Simulation summary

Task: estimate the DFT (PBEsol) result for Au migration by the interstitial mechanism in HfSiO4 (I41/amd) (path: the lowest for long-range travel along one line, charge +1) (remark: not checked against measurements).
Answer: lowest principal value of the saddle's elastic dipole less the ground state's orientation average (positive if it expands the crystal) -2.7 eV, middle principal value of the saddle's elastic dipole less the ground state's orientation average (positive if it expands the crystal) -1.6 eV and highest principal value of the saddle's elastic dipole less the ground state's orientation average (positive if it expands the crystal) 2.3 eV